First-principles data

Task: estimate the r2SCAN result for a Ga atom (bonded to 4 O; to 5 O without the defect; 2.36 Å from the defect) at an O vacancy (charge 0; the missing O was bonded to 2 In, 1 Ga and 1 Zn; nearest metals In at 2.0 Å, In at 2.1 Å, Ga at 2.4 Å, Zn at 2.4 Å and In at 3.2 Å) in InGaZnO4 in the amorphous state (remark: not checked against measurements; a learned potential made the glass; with the core hole its sign may differ).
Answer: initial-state Ga 1s binding energy relative to the average for gallium in the defect-free film 0.30 eV and change in the atom's initial-state Ga 1s binding energy on introducing the defect 0.24 eV